## aluminium phosphide (AlP) (space group F-43m), Al-site Sc at the (111) ISF, charge state 0, relative to its bulk site
HSE06 on r²SCAN geometries (VASP) results
remark: not checked against measurements
E_site at d = 0.4 Å from the fault center (cation-face side, hexagonal layer): -0.079 eV
site energy at 2.8 Å from the fault center toward the anion face (hexagonal stacking): -0.031 eV

## LuCu4Al8 (space group I4/mmm), cell and coordinates from the r²SCAN meta-GGA
r²SCAN + Boltzmann transport with a constant relaxation time results
remark: this method missed its lab check on Hall coefficients for a constant mean free path; a component's sign depends on the scattering that is assumed
ordinary Hall coefficient for B ∥ a and ωcτ ≪ 1 at 295 K (RH < 0 for electrons): 4.64 ×10⁻¹⁰ m³/C
ordinary Hall coefficient R0 in the low-field limit (T = 295 K, H ∥ c, negative for electrons): 2.60 ×10⁻¹⁰ m³/C
ordinary RH at 295 K (low-field limit, directional average, negative if electron-like): 3.96 ×10⁻¹⁰ m³/C